{"formula": "Ag1 Al3 Cu1", "sg": "R3m", "xc": "LDA", "density of states within about 0.2 eV of the Fermi level [states/eV per atom]": 0.313}
{"formula": "WC-type NbN", "sg": "P-6m2", "case": "-4.5% biaxial strain in the (0001) plane, other dimensions held", "xc": "PBE", "density of states within about 0.2 eV of the Fermi level [states/eV per atom]": 0.099, "energy relative to the unstrained cell [meV/atom]": 121.1, "mean in-plane stress, positive in tension [GPa]": -43.04}
{"formula": "C1 Ge1 Sn2", "sg": "P3m1", "case": "+2% uniaxial strain along [0001], other dimensions held", "xc": "AM05", "density of states within about 0.2 eV of the Fermi level [states/eV per atom]": 0.223, "mean Fermi velocity [10⁵ m/s]": 4.004, "energy relative to the unstrained cell [meV/atom]": 4.385, "uniaxial stress, positive in tension [GPa]": 3.011}
{"formula": "CuO (copper monoxide)", "sg": "P42/mmc", "case": "-3% biaxial strain in the (001) plane", "xc": "PBE", "density of states within about 0.2 eV of the Fermi level [states/eV per atom]": 0.590, "mean Fermi velocity [10⁵ m/s]": 2.797, "energy relative to the unstrained cell [meV/atom]": 14.98}
{"formula": "Cs3Bi2", "sg": "C2/c", "case": "+0.5% uniaxial strain along [100]", "xc": "revPBE", "density of states within about 0.2 eV of the Fermi level [states/eV per atom]": 1.178}
{"formula": "Al1 Nb1", "sg": "P4/mmm", "xc": "PBEsol", "density of states within about 0.2 eV of the Fermi level [states/eV per atom]": 0.533, "mean Fermi velocity [10⁵ m/s]": 5.561, "elastic constant C11 [GPa]": 311.6, "elastic constant C12 [GPa]": 42.44, "elastic constant C13 [GPa]": 111.1, "elastic constant C33 [GPa]": 214.0}
{"formula": "C1 N1 Nb1 Zr1", "sg": "P4/mmm", "case": "+3.6% biaxial strain in the (001) plane", "xc": "PBE", "density of states within about 0.2 eV of the Fermi level [states/eV per atom]": 0.381, "mean Fermi velocity [10⁵ m/s]": 7.568}
{"formula": "WMoSi4", "sg": "C2/m", "case": "+2% uniaxial strain along [100]", "xc": "rev-vdW-DF2", "remark": "doubtful: the average over energy may be far from the value at the Fermi level itself, and can even change the other way", "density of states within about 0.2 eV of the Fermi level [states/eV per atom]": 0.101}
{"formula": "Ba1 La1 O6 Ti2", "sg": "Fm-3m", "xc": "r2SCAN", "density of states within about 0.2 eV of the Fermi level [states/eV per atom]": 0.272, "shear modulus (Hill average) [GPa]": 107.2, "Young's modulus (Hill average) [GPa]": 270.9, "elastic constant C11 [GPa]": 340.4, "elastic constant C12 [GPa]": 117.0, "elastic constant C44 [GPa]": 104.2}
{"formula": "Cl2 Na4 Te2 Zn1", "sg": "I4/mmm", "xc": "r2SCAN+SOC", "density of states within about 0.2 eV of the Fermi level [states/eV per atom]": 0.159}
{"formula": "CoAuSb4", "sg": "C2/m", "xc": "LDA", "density of states within about 0.2 eV of the Fermi level [states/eV per atom]": 0.575}
{"formula": "Sn2SbTaO6", "sg": "P4/mmm", "case": "at 8 GPa", "xc": "r2SCAN", "density of states within about 0.2 eV of the Fermi level [states/eV per atom]": 0.243}
{"formula": "Re3 S3 Sb2", "sg": "P-62m", "xc": "PBEsol", "density of states within about 0.2 eV of the Fermi level [states/eV per atom]": 0.598}
{"formula": "C1 Hf1 N1 Ti1", "sg": "R-3m", "case": "+2% uniaxial strain along [11-20], other dimensions held", "xc": "PBE", "density of states within about 0.2 eV of the Fermi level [states/eV per atom]": 0.321}
{"formula": "O6 Pb2 Ru1 Ti1", "sg": "Pmm2", "case": "-0.8% biaxial strain in the (001) plane", "xc": "r2SCAN", "remark": "doubtful: the k-mesh, or the interpolation on it, may be too coarse", "density of states within about 0.2 eV of the Fermi level [states/eV per atom]": 0.144, "spin polarisation near the Fermi level [%]": -80.84}
{"formula": "Bi1 La1 O6 Ru1 Sc1", "sg": "R3", "xc": "BLYP", "density of states within about 0.2 eV of the Fermi level [states/eV per atom]": 0.426, "spin polarisation near the Fermi level [%]": -95.87, "largest spin moment on one atom [μB]": 0.687}